Simulation summary

With r²SCAN+rVV10, we obtain for single Ca atom on freestanding graphene containing a V6 pore (one missing hexagon) (at its adsorption site) (remark: this method missed its lab check) a distance from the sheet's mid-plane of 0.00 Å. With r²SCAN+rVV10, we obtain for one K atom on free-standing monolayer 1H-MoS2 with one Mo vacancy (at the transition state for passing through) a distance from the sheet's mid-plane of 1.60 Å, a Bader charge of K of 0.76 e, a Hirshfeld moment of K of 0.01 μB, a net spin moment of 1 μB, a shortest K-S distance of 2.62 Å and a shortest K-Mo distance of 3.69 Å. With r²SCAN+rVV10, we obtain for single Hf atom on a freestanding hexagonal-phase SiO2 bilayer, pristine (at the transition state for crossing the sheet) a distance from the sheet's mid-plane of 0.05 Å, a Bader charge of Hf of 1.32 e, a Hirshfeld moment of Hf of 0.02 μB, a net spin moment of 0 μB, a shortest Hf-O distance of 1.94 Å and a shortest Hf-Si distance of 2.53 Å. Calculations on a single Al atom on unsupported pristine trigonal-prismatic (1H) monolayer MoS2 at 4% equibiaxial tensile strain (at its adsorption site) with r²SCAN+rVV10 (remark: this method missed its lab check) yield a distance from the sheet's mid-plane of 3.22 Å. Calculations on single iron adatom on suspended monolayer TaS2 (1H polytype) without defects (at its adsorption site) with rev-vdW-DF2 (remark: the same calculation in r2SCAN+rVV10 missed its lab check) yield a distance from the sheet's mid-plane of 1.99 Å. With r²SCAN+rVV10, we obtain for one Pt atom on free-standing graphene with a single C vacancy under 2% biaxial tensile strain (at its adsorption site) (remark: this method missed its lab check) a distance from the sheet's mid-plane of 1.13 Å. Calculations on one Sn atom on unsupported monolayer h-BN with a hole formed by removing one N and its three neighbours, its 6 rim atoms each bonded to one H (at its adsorption site) with r²SCAN+rVV10 (remark: this method missed its lab check) yield a distance from the sheet's mid-plane of 2.71 Å. With rev-vdW-DF2, we obtain for one He atom on free-standing pristine monolayer 1H-TaS2 (in its physisorption well) a distance from the sheet's mid-plane of 4.62 Å, a Bader charge of He of -0.01 e, a shortest distance from the guest He to the sheet's S of 3.56 Å, a largest displacement of an atom of the sheet of 0.01 Å and a net spin moment of 0.00 μB. Calculations on single Na atom on freestanding pristine monolayer PtSe2 in the 1T phase (at its adsorption site) with r²SCAN+rVV10 (remark: this method missed its lab check) yield a distance from the sheet's mid-plane of 3.33 Å. Calculations on single Ir atom on a pristine 2D GaSe sheet, one monolayer thick and freestanding (in the ground-state configuration) with r²SCAN+rVV10 yield a distance from the sheet's mid-plane of 0.00 Å, a Bader charge of Ir of -0.86 e, a Hirshfeld moment of Ir of 0.32 μB, a net spin moment of 1 μB, a shortest Ir-Ga distance of 2.52 Å and a shortest Ir-Se distance of 2.63 Å. Calculations on lone Cu adatom on a suspended 1H-MoS2 sheet, one layer thick, with a 21.8° tilt boundary of pentagons and heptagons with S-S bonds (at the transition state for crossing the sheet) with r²SCAN+rVV10 yield a distance from the sheet's mid-plane of 0.16 Å, a Bader charge of Cu of 0.37 e, a Hirshfeld moment of Cu of 0.00 μB, a net spin moment of 1 μB, a shortest Cu-S distance of 2.18 Å and a shortest Cu-Mo distance of 2.54 Å. With r²SCAN+rVV10, we obtain for Cs adatom on free-standing graphene with a hexavacancy (one six-membered ring missing) whose 6 rim atoms are replaced by O (at its adsorption site) (remark: this method missed its lab check) a distance from the sheet's mid-plane of 1.19 Å. Calculations on one Rh atom on free-standing monolayer 1H-MoSe2 with two Se vacancies, one in each face and as close as they can be (at the transition state for passing through) with r²SCAN+rVV10 (remark: the saddle is unconfirmed) yield a distance from the sheet's mid-plane of 0.11 Å, a Bader charge of Rh of -0.62 e, a Hirshfeld moment of Rh of 0.09 μB, a net spin moment of 1 μB, a shortest Rh-Mo distance of 2.28 Å and a deformation energy of the sheet of 3.19 eV. Calculations on Zn single atom + 2 V_S2 (adjacent columns) in free-standing 1H-MoS2 monolayer (at the transition state for crossing the sheet) with r²SCAN+rVV10 yield a distance from the sheet's mid-plane of 0.22 Å, a Bader charge of Zn of 0.04 e, a Hirshfeld moment of Zn of 0.00 μB, a net spin moment of 0 μB, a shortest Zn-Mo distance of 2.36 Å and a shortest Zn-S distance of 2.42 Å. Calculations on one antimony atom on a free-standing, defect-free hexagonal BN monolayer (at its adsorption site) with r²SCAN+rVV10 (remark: this method missed its lab check) yield a distance from the sheet's mid-plane of 3.50 Å. Calculations on a single Na atom on unsupported pristine trigonal-prismatic (1H) monolayer MoS2 at 4% equibiaxial tensile strain (at the transition state for crossing the sheet) with r²SCAN+rVV10 yield a distance from the sheet's mid-plane of 0.00 Å, a Bader charge of Na of 0.80 e, a Hirshfeld moment of Na of 0.01 μB, a net spin moment of 1 μB, a shortest Na-Mo distance of 2.41 Å and a shortest Na-S distance of 2.44 Å.